Calculated properties

CuNi2Ti (No. 59), (111) top surface, current in that plane and perpendicular to [10-1], single crystal with fully diffuse surfaces, with the a axis shorter than b; r2SCAN + a Boltzmann size-effect model (remark: not checked against measurements; its bulk resistivity comes from a calculation that missed its lab check); 295 K resistivity of a 5 nm-thick film: 25.3 micro-ohm cm; 295 K resistivity of a 10 nm-thick film: 19.7 micro-ohm cm; 295 K resistivity of a 20 nm-thick film: 16.8 micro-ohm cm
Ni2HfSi2 (No. 139), averaged over orientations, single crystal with fully diffuse surfaces; r2SCAN+SOC + a Boltzmann size-effect model (remark: not checked against measurements; its bulk resistivity comes from a calculation that missed its lab check); 295 K resistivity of a 5 nm-thick film: 23.5 micro-ohm cm; 295 K resistivity of a 10 nm-thick film: 18.4 micro-ohm cm; 295 K resistivity of a 20 nm-thick film: 15.7 micro-ohm cm; 295 K resistivity of a 50 nm-thick film: 14.1 micro-ohm cm
LuPd2Si2 (I4/mmm), (001) top surface, current in that plane and perpendicular to [100], single crystal with fully diffuse surfaces; r2SCAN + a Boltzmann size-effect model (remark: not checked against measurements; its bulk resistivity comes from a calculation that missed its lab check); 295 K resistivity of a 5 nm-thick film: 38.2 micro-ohm cm; 295 K resistivity of a 10 nm-thick film: 31.0 micro-ohm cm; 295 K resistivity of a 20 nm-thick film: 26.6 micro-ohm cm
Heusler InAg2Li, averaged over orientations, single crystal with fully diffuse surfaces; RPBE + a Boltzmann size-effect model (remark: not checked against measurements; its bulk resistivity comes from a calculation that missed its lab check); 295 K resistivity of a 5 nm-thick film: 18.3 micro-ohm cm; 295 K resistivity of a 10 nm-thick film: 13.7 micro-ohm cm; 295 K resistivity of a 20 nm-thick film: 11.3 micro-ohm cm; 295 K resistivity of a 50 nm-thick film: 9.80 micro-ohm cm
Ag2CaGe2 (No. 139), averaged over orientations, single crystal with fully diffuse surfaces; r2SCAN + a Boltzmann size-effect model (remark: not checked against measurements; its bulk resistivity comes from a calculation that missed its lab check); 295 K resistivity of a 5 nm-thick film: 27.4 micro-ohm cm; 295 K resistivity of a 10 nm-thick film: 20.0 micro-ohm cm; 295 K resistivity of a 20 nm-thick film: 15.9 micro-ohm cm; 295 K resistivity of a 50 nm-thick film: 13.4 micro-ohm cm
NiSi2 (Fm-3m), (001) top surface, current in that plane and perpendicular to [110], single crystal with fully diffuse surfaces; r2SCAN + a Boltzmann size-effect model (remark: not checked against measurements; its bulk resistivity comes from a calculation that missed its lab check); 295 K resistivity of a 5 nm-thick film: 21.9 micro-ohm cm; 295 K resistivity of a 10 nm-thick film: 17.2 micro-ohm cm; 295 K resistivity of a 20 nm-thick film: 14.4 micro-ohm cm
Ni3Li5N3 (No. 189), (0001) top surface, current along [11-20], single crystal with fully diffuse surfaces; r2SCAN + a Boltzmann size-effect model (remark: not checked against measurements; its bulk resistivity comes from a calculation that missed its lab check); 295 K resistivity of a 5 nm-thick film: 804 micro-ohm cm; 295 K resistivity of a 10 nm-thick film: 419 micro-ohm cm; 295 K resistivity of a 20 nm-thick film: 227 micro-ohm cm
6R-CaSi2 (R-3m), averaged over orientations, single crystal with fully diffuse surfaces; r2SCAN + a Boltzmann size-effect model (remark: not checked against measurements; its bulk resistivity comes from a calculation that missed its lab check); 295 K resistivity of a 5 nm-thick film: 78.4 micro-ohm cm; 295 K resistivity of a 10 nm-thick film: 54.3 micro-ohm cm; 295 K resistivity of a 20 nm-thick film: 40.9 micro-ohm cm; 295 K resistivity of a 50 nm-thick film: 32.3 micro-ohm cm
CrB-type NbB (No. 63), averaged over orientations, single crystal with fully diffuse surfaces; r2SCAN+SOC + a Boltzmann size-effect model (remark: not checked against measurements; its bulk resistivity comes from a calculation that missed its lab check); 295 K resistivity of a 5 nm-thick film: 24.1 micro-ohm cm; 295 K resistivity of a 10 nm-thick film: 17.5 micro-ohm cm; 295 K resistivity of a 20 nm-thick film: 13.8 micro-ohm cm; 295 K resistivity of a 50 nm-thick film: 11.5 micro-ohm cm
PtMo (No. 51), (110) top surface, current in that plane and perpendicular to [001], single crystal with fully diffuse surfaces; r2SCAN + a Boltzmann size-effect model (remark: not checked against measurements; its bulk resistivity comes from a calculation that missed its lab check); 295 K resistivity of a 5 nm-thick film: 27.1 micro-ohm cm; 295 K resistivity of a 10 nm-thick film: 21.0 micro-ohm cm; 295 K resistivity of a 20 nm-thick film: 18.0 micro-ohm cm
FeSi-type RhSi, (111) top surface, current along [10-1], single crystal with fully diffuse surfaces; r2SCAN + a Boltzmann size-effect model (remark: not checked against measurements; its bulk resistivity comes from a calculation that missed its lab check; leaves out conduction by topological surface states); 295 K resistivity of a 5 nm-thick film: 147 micro-ohm cm; 295 K resistivity of a 10 nm-thick film: 107 micro-ohm cm; 295 K resistivity of a 20 nm-thick film: 85.7 micro-ohm cm
Pd2MgCa2 (No. 71), averaged over orientations, single crystal with fully diffuse surfaces; r2SCAN + a Boltzmann size-effect model (remark: not checked against measurements; its bulk resistivity comes from a calculation that missed its lab check); 295 K resistivity of a 5 nm-thick film: 20.9 micro-ohm cm; 295 K resistivity of a 10 nm-thick film: 14.5 micro-ohm cm; 295 K resistivity of a 20 nm-thick film: 11.0 micro-ohm cm; 295 K resistivity of a 50 nm-thick film: 8.67 micro-ohm cm